Computed values

wurtzite GaN co-doped with Ca (8.33% of cation sites) and Ti (8.33% of cation sites), (0001) film, -2% biaxial strain, Ga40Ca4Ti4N48 SQS cell, homogeneous polarization switching via the h-BN-like structure | r2SCAN meta-GGA (remark: not checked against measurements) | ferroelectric switching barrier: 555.3 meV per formula unit | E_reversed − E_initial (dopants fixed in place): 7.5 meV per formula unit | spontaneous polarization Ps (half the switched charge along c): 135.4 μC cm⁻²
wurtzite GaN co-doped with Mg (8.33% of cation sites) and Si (8.33% of cation sites), (0001)-oriented film at -2% biaxial strain, single Ga40Mg4Si4N48 special quasirandom structure, lowest unconstrained polarization-switching path found for 48 formula units | r2SCAN+rVV10 (remark: not checked against measurements) | ferroelectric switching barrier: 114.5 meV per formula unit
wurtzite AlN co-doped with Zn (8.33% of cation sites) and Zr (8.33% of cation sites), (0001)-oriented film at -1% biaxial strain, single Al40Zn4Zr4N48 special quasirandom structure, lowest unconstrained polarization-switching path found for 48 formula units | r2SCAN+rVV10 (remark: not checked against measurements) | ferroelectric switching barrier: 87.3 meV per formula unit
polar orthorhombic (Pca21) Hf0.25Zr0.75O2 with Ca on 3.12% of the cation sites and compensating vacancies on 1.56% of the O sites, zero stress, single Zr24Hf7CaO63 SQS, homogeneous polarization switching via Pbcm, O ions crossing the cation planes | HSE06 on r2SCAN+rVV10 geometries (remark: not checked against measurements) | ferroelectric switching barrier: 169.9 meV per formula unit
polar orthorhombic (Pca21) HfO2 with Be on 3.12% of the cation sites and compensating vacancies on 1.56% of the O sites, biaxially strained (+2%) (001) film, single Hf31BeO63 SQS, coherent polarization reversal, O-crossing path through Pbcm (cation planes traversed) | r2SCAN+rVV10 (remark: not checked against measurements) | ferroelectric switching barrier: 171.7 meV per formula unit | E_reversed − E_initial (dopants fixed in place): 19.1 meV per formula unit | spontaneous polarization Ps (half the switched charge along c): 72.4 μC cm⁻²
Sn-doped polar orthorhombic HfO2 (Pca2₁) with Sn on 6.25% of cation sites, biaxially strained (0%) (111) film, single Hf30Sn2O64 SQS, coherent polarization reversal, O-crossing path through Pbcm (cation planes traversed) | r2SCAN+rVV10 (remark: not checked against measurements) | ferroelectric switching barrier: 169.6 meV per formula unit | E_reversed − E_initial (dopants fixed in place): 0.1 meV per formula unit | spontaneous polarization Ps (half the switched charge along c): 69.6 μC cm⁻² | spontaneous polarization Ps perpendicular to the film plane: 40.6 μC cm⁻²
polar orthorhombic (Pca21) Hf0.75Zr0.25O2 with Ge on 3.12% of the cation sites, stress-free, one quasi-random Hf23Zr8GeO64 cell, uniform polarization reversal through the tetragonal structure | HSE06 on r2SCAN+rVV10 geometries (remark: not checked against measurements) | ferroelectric switching barrier: 40.1 meV per formula unit
wz-AlN containing substitutional C and O at anion-site fractions of 4.17% and 4.17%, respectively, free of stress, Al48C2N44O2 per cell, coherent 180° polarization switching through the hexagonal layered form | DFT-LDA (remark: not checked against measurements) | ferroelectric switching barrier: 174.7 meV per formula unit | E_reversed − E_initial (dopants fixed in place): 0.0 meV per formula unit | spontaneous polarization Ps (half the switched charge along c): 134.7 μC cm⁻²
polar o-phase of ZrO2 (Pca2₁), (011) film, biaxial strain ε = +2%, lowest-lying unconstrained +P to −P path found, 32 f.u. | DFT-LDA (remark: not checked against measurements) | ferroelectric switching barrier: 21.6 meV per formula unit
wurtzite Al0.75Sc0.25N co-doped with Ca (4.17% of cation sites) and Hf (4.17% of cation sites), zero stress, one Al32Sc12Hf2Ca2N48 SQS supercell, coherent switching path through the planar layered-hexagonal structure | r2SCAN+rVV10 (remark: not checked against measurements) | ferroelectric switching barrier: 100.9 meV per formula unit | E_reversed − E_initial (dopants fixed in place): 19.3 meV per formula unit | spontaneous polarization Ps (half the switched charge along c): 109.7 μC cm⁻²
Ce-doped polar orthorhombic Hf0.5Zr0.5O2 (Pca2₁) with Ce on 12.5% of cation sites, ε = 0% (biaxial), (111) film, Hf14Zr14Ce4O64 SQS supercell, uniform P reversal along the tetragonal-mediated path | r2SCAN meta-GGA (remark: not checked against measurements) | ferroelectric switching barrier: 42.7 meV per formula unit | E_reversed − E_initial (dopants fixed in place): 3.4 meV per formula unit | spontaneous polarization Ps (half the switched charge along c): 46.4 μC cm⁻²
polar orthorhombic (Pca21) Hf0.5Zr0.5O2 with Ba on 3.12% of the cation sites and compensating vacancies on 1.56% of the O sites, (111)-oriented film at 0% biaxial strain, single Zr16Hf15BaO63 special quasirandom structure, lowest unconstrained polarization-switching path found for 32 formula units | r2SCAN meta-GGA (remark: not checked against measurements) | ferroelectric switching barrier: 48.3 meV per formula unit
polar orthorhombic (Pca21) Hf0.5Zr0.5O2 with Zn on 3.12% of the cation sites and compensating vacancies on 1.56% of the O sites, ε = 0% (biaxial), (111) film, Zr16Hf15ZnO63 SQS supercell, uniform P reversal along the tetragonal-mediated path | r2SCAN meta-GGA (remark: not checked against measurements) | ferroelectric switching barrier: 46.3 meV per formula unit | E_reversed − E_initial (dopants fixed in place): 10.5 meV per formula unit | spontaneous polarization Ps (half the switched charge along c): 47.4 μC cm⁻²
polar orthorhombic (Pca21) ZrO2 with Nd on 6.25% of the cation sites and compensating vacancies on 1.56% of the O sites, biaxially strained (0%) (001) film, single Zr30Nd2O63 SQS, coherent polarization reversal, O-crossing path through Pbcm (cation planes traversed) | r2SCAN+rVV10 (remark: not checked against measurements) | ferroelectric switching barrier: 127.6 meV per formula unit | E_reversed − E_initial (dopants fixed in place): 4.2 meV per formula unit | spontaneous polarization Ps (half the switched charge along c): 65.8 μC cm⁻²